Simulation summary

Within r²SCAN+rVV10, CrRuO5 (P-421m, tetragonal) is found to have an average volume per atom of 11 Å³/atom.

NaBeSb (P213) was studied in r2SCAN, where its calculated Eg (direct) equals 1.40 eV.